{"compound": "clean anatase TiO2(101)", "system": "reaction SiH(NMe2)3 → SiH(NMe2)2* + NMe2* (dissociative adsorption), 1.16 nm² cell", "method": "transition-state theory on rev-vdW-DF2//r²SCAN+rVV10", "remark": "r2SCAN+rVV10 missed its lab check on barriers", "log10 of the rate constant (s⁻¹) for reaction from the adsorbed state at 100 °C": 2.8, "log10 of the rate constant (s⁻¹) for reaction from the adsorbed state at 200 °C": 4.8, "log10 of the rate constant (s⁻¹) for reaction from the adsorbed state at 300 °C": 6.1, "log10 of the rate constant (s⁻¹) for reaction from the adsorbed state at 400 °C": 7.1}
{"compound": "second intermediate in the aqueous oxidation of the Si-Si bond of Si(SiH3)(OH)2-SiH3 (a cluster model of silicon) by H2O2", "system": "2 further explicit waters, etchant at 1 mol/L, multistep oxidation; at this point: adduct", "method": "ωB97M-V/SMD//B3LYP-D4", "Wiberg bond order between the central Si and the leaving Si": 0.91, "IAO atomic charge at the Si centre [e]": 1.06, "leaving Si atom charge (IAO) [e]": 0.34}
{"compound": "Na/In co-doped zinc-blende ZnO (25% Na and 25% In, as fractions of cation sites)", "system": "stress-free, one quasi-random Zn24Na12In12O48 cell", "method": "r²SCAN+rVV10", "effective number of nearest neighbors of O": 3.6, "mean bond distance of O to its bonded neighbours [Å]": 2.030}
{"compound": "a-InGaO (In:Ga = 1:1)", "system": "O atom (bonded to 1 In and 3 Ga at 1.85 to 2.42 Å), defect-free, quenched sample 5", "method": "r²SCAN with semicore states", "remark": "such values missed their lab check; a learned potential made the glass", "C_Q(¹⁷O) [MHz]": 3.50}
{"compound": "Si-doped AlAs (F-43m, 6.25% of As sites substituted, 1.4×10²¹ cm⁻³)", "system": "periodic array of neutral dopants, at the undoped r2SCAN lattice, no spin-orbit coupling", "method": "DFT (r2SCAN)", "remark": "not checked against measurements", "free-hole-to-acceptor ratio p/NA": 1}
{"compound": "Pd2Si (palladium silicide)", "space_group": "#189", "system": "Pd vacancy (V_{Pd}) diffusion, self-diffusion", "method": "PBEsol on r²SCAN geometries", "remark": "not checked against measurements; activation energies built on it missed their lab check", "activation energy for migration in three dimensions [eV]": 1.14}
{"compound": "amorphous Ga2O3 (a-Ga2O3)", "system": "Ga atom (bonded to 4 O; 3.11 Å from the defect) at an O vacancy (charge +2; the missing O was bonded to 4 Ga; nearest metals Ga at 2.1 Å, Ga at 2.1 Å, Ga at 2.3 Å, Ga at 2.4 Å and Ga at 3.1 Å)", "method": "DFT (r2SCAN)", "remark": "such values missed their lab check; a learned potential made the glass", "⁷¹Ga quadrupole coupling constant (C_Q) [MHz]": 22.1, "EFG asymmetry parameter η": 0.29}
{"compound": "monoclinic hafnium oxide", "system": "complex of Ca replacing Hf and S replacing O, charge +1, spin 1/2, on the O site with 3 Hf at a mean 2.08 Å, about C1 symmetry, nucleus: O with 1 S at 2.09 Å and 3 Hf at 2.15 to 2.20 Å, 2.09 Å from the atom with the most spin", "method": "r²SCAN on HSE06 geometries", "remark": "this charge is never the stable one; in a test radical the isotropic part was over 25% off the all-electron value", "isotropic ¹⁷O hyperfine constant A_iso [MHz]": -64.5, "electron–nuclear dipolar coupling constant T for ¹⁷O (A∥ = A_iso + 2T) [MHz]": -38.5}